Simulation summary

With AM05, we obtain for V3Al2C2N3 in R3m (-3% biaxial strain in the (10-10) plane) a mean density of states in a window of roughly ±0.2 eV centred on EF of 0.364 states/eV per atom.